HSE06 gives the Hf_La–Oᵢ center in hexagonal lanthana (P3̄m1) (charge 0, spin 1/2, about Cs symmetry, nucleus: La with 7 O at 2.33 to 2.92 Å, 5.27 Å from the atom with the most spin) (remark: this charge is never the stable one; the isotropic part lacks core polarization) an isotropic HFCC for lanthanum-139 of -5.94 MHz and a lanthanum-139 axial hyperfine parameter b (with A∥ = a + 2b) of 0.53 MHz.